Formula	Symmetry	System	observed	Functional	Bulk modulus B_0 [GPa]
ZrPt	No. 221	-	-	EAM (force field)	151
Pd3Ag2Au	No. 38	-	-	PET-OMat-S (machine-learned potential)	132
ZnPt	No. 123	with the lattice vectors of NiZn	-	GGA-PBE	427
alpha-WO3	No. 129	-	WO3 (P21/c): bulk modulus 27 GPa	LDA	209
Se	No. 55	-	Se (P3121): bulk modulus 8.3 GPa (298 K)	PBE+D3(BJ)	57
Mg	No. 166	-	Mg (hcp, P63/mmc): bulk modulus 35 GPa (298 K)	PET-OMat-S (machine-learned potential)	30
Ga3NAs2	No. 156	-	-	MACE-MPA-0 (machine-learned potential)	71
corundum (Al2O3)	-	-	bulk modulus 250 GPa (ceramic, hot-pressed, density 3.92 g/cm3, ultrasonic velocity)	rigid-ion Morse (force field)	275
Na4SbNbAs4	No. 23	-	-	GGA-PBE	23
Sc6Al2CN	Fm-3m	-	-	GGA-PBE	105
Pb3La	No. 221	-	-	r²SCAN	52
ordered FeGe0.25Si0.75	No. 146	-	-	PET-OMat-S (machine-learned potential)	196
ordered Cd0.2Zn0.8O	No. 8	-	-	MACE-MPA-0 (machine-learned potential)	117
HfSiC2	P63mc	-	-	GGA-PBE	162
Zn3Au	No. 221	-	-	GGA-PBEsol	118
Al6AsSb5	No. 156	-	-	SevenNet-0 (machine-learned potential)	52